We ran r2SCAN on Na3TaO4 (space group P2/c) and found that its formation energy is -2.52 eV/atom.

When Na4SrSI4 (space group Pmmn) is calculated with HSE06, the theoretical least direct gap is 4.30 eV.

We ran r2SCAN on AgRuF₆ (space group #132) and found that its theoretical least direct gap is 1.25 eV.

When LiTl₃Cl₆ (space group #225) is calculated with rev-vdW-DF2, the volume is 26.4 Å³/atom.

When potassium alanate (KAlH₄) (space group #137) is calculated with HSE06, the magnetic moment is 0.00 μB/atom.

When SrMnO₂ (space group #63) (double counting: following, kelvin: 600) is calculated with PBEsol+DMFT at 600 K, the magnetic ions' share of the states at the poorer edge of that gap is 51 %.

We ran PBEsol+DMFT at 600 K with a fixed double counting, paramagnetic on CaNi₂Pb (space group #99) (double counting: fixed, kelvin: 600) and found that its paramagnet's gap by DMFT is 0.0 eV, its mass enhancement by DMFT is 1.8, its electronic heat capacity coefficient γ by DMFT, per formula unit is 27.8 mJ/(mol K²), its paramagnet's largest lasting local moment along one axis by DMFT is 0.3 μB and its largest instantaneous local moment along one axis by DMFT is 1.02 μB.

When thorium nitride iodide (ThNI) (space group #129) is calculated with r2SCAN, the volume is 27.4 Å³/atom.

We ran PBE on FeRhAs (space group Pnma) and found that its density is 9.50 g/cm³, its cohesive energy is 4.75 eV/atom and its states at Fermi level is 0.68 per eV per atom.

We ran r2SCAN on KMn₂SbO (space group #107) and found that its volume is 22.2 Å³/atom.

When BaSrFe₂O₆ (space group #166) is calculated with PBE+U, the density is 5.54 g/cm³ and the states at Fermi level is 0.13 per eV per atom.

We ran PBE on MnCrSbO₆ (space group #149) and found that its formation energy is -1.55 eV/atom.

When LaRhIn₂ (space group #63) is calculated with PBE, the bulk modulus is 76 GPa.

When La12Lu3Ni2 (space group I4/mmm) is calculated with r2SCAN, the formation energy is -0.01 eV/atom.

We ran r²SCAN+rVV10 on BaAl₂SiTe₆ (space group #1) and found that its volume is 33.5 Å³/atom.

We ran r²SCAN+U on Fe₅F₁₄ (space group #5) and found that its formation energy is -2.58 eV/atom.

When LiZnCrF6 (space group P312) is calculated with r²SCAN+U, the formation energy is -2.91 eV/atom.

When Cs₂CrF₄ (space group #123) (transition: Néel) is calculated with r²SCAN+U fit to orders, mean field, the mean-field Néel temperature by the fit to orders is 208 K.

We ran r2SCAN on In3TaS4 (space group I-43m) and found that its density is 4.87 g/cm³, its energy above competing phases is 187 meV/atom and its cohesive energy is 4.04 eV/atom.

When cesium lithium tungstate (CsLiWO₄) (space group #82) is calculated with r²SCAN0, the magnetic moment is 0.00 μB/atom.

When Ca3Au2In (space group Cmmm) is calculated with r2SCAN, the density is 6.96 g/cm³, the energy above competing phases is 26 meV/atom, the cohesive energy is 3.32 eV/atom and the states at Fermi level is 0.52 per eV per atom.

When YZrF7 (space group P21/m) is calculated with r2SCAN, the volume is 15.6 Å³/atom.

We ran r²SCAN+rVV10, under hydrostatic pressure on BaAu₂Se₂ (space group #12) and found that its bulk modulus under hydrostatic pressure is 50 GPa.

When Ba₂MnSiO₆ (space group #26) is calculated with r²SCAN+U, the volume is 15.3 Å³/atom.

When TlCdI₂Cl (space group #63) (spin-restricted) is calculated with r2SCAN, the formation energy is -0.92 eV/atom.

We ran the RPA on formation and cohesion (on r²SCAN's orbitals) on tetragonal barium cyanamide and found that its formation energy by the RPA is -0.84 eV per atom and its cohesive energy by the RPA is 5.45 eV per atom. In the lab, BaCN2 (phase not stated) shows a formation enthalpy of -63.8 kcal/mol (298 K).

We ran r2SCAN on KSnBi (space group #186) and found that its density is 5.24 g/cm³.

When Rb2MnClF4 (space group P4/mmm) is calculated with HSE06, the volume is 25.5 Å³/atom.

When lutetium oxyhydroxide (LuO(OH)) (space group #62) is calculated with r²SCANh, the volume is 10.2 Å³/atom.

When Cs₃Mo₂F₉ (space group #160) is calculated with r²SCAN+U, the magnetic moment is 0.00 μB/atom.

When GdZrN₂ (space group #166) is calculated with PBE, the largest atomic moment is 6.80 μB, the magnetisation is 0.00 T, the size of the spin polarisation at Fermi level is 0.0 % and the lead of parallel spins over the best other order is -1 meV per magnetic atom.

When TiFe₅Si₂ (space group #141) is calculated with PBE, the volume is 11.2 Å³/atom.